Computed values

We ran r2SCAN on trigonal CaSnSeO6 (No. 149) and found that its volume is 12.7 Å3/atom. We ran WC on orthorhombic CaZnO2 (No. 59) and found that its volume is 11.5 Å3/atom. We ran r2SCAN on monoclinic Ni3Si4 (No. 12) and found that its volume is 12.5 Å3/atom. When tetragonal K3InBr4 (No. 139) is calculated with PBEsol, the volume is 34.9 Å3/atom. When monoclinic PtPd8Zn2 (No. 12) is calculated with PBEsol, the volume is 14.3 Å3/atom. When tetragonal TiMoWO9 (No. 99) is calculated with PET-OMat-S (machine-learned potential), the volume is 14.4 Å3/atom. We ran PBEsol on C15 EuIr2 and found that its volume is 17.9 Å3/atom. We ran MEAM (force field) on tetragonal Ca5Mg (No. 123) and found that its volume is 39.1 Å3/atom. We ran PET-OMat-S (machine-learned potential) on Ti4Mo5 (Fmmm) and found that its volume is 16.1 Å3/atom. We ran PET-OMAD-S (machine-learned potential) on orthorhombic BaPtAl2 (No. 63) and found that its volume is 23.8 Å3/atom. We ran rVV10 on trigonal Ca2OCl2 (No. 164) and found that its volume is 21.1 Å3/atom. We ran SevenNet-0 (machine-learned potential) on orthorhombic Li2LaSbO4 (No. 74) and found that its volume is 14.1 Å3/atom. We ran r2SCAN on orthorhombic Sc6Cd5Si (No. 65) and found that its volume is 21.0 Å3/atom. When orthorhombic Sr2Cu2ScAlN2 (No. 74) is calculated with r2SCAN, the volume is 18.6 Å3/atom. We ran PBEsol on orthorhombic In6TaVO8 (No. 25) and found that its volume is 18.6 Å3/atom. When MgIrZn2 (I-4m2) is calculated with PBEsol, the volume is 14.3 Å3/atom.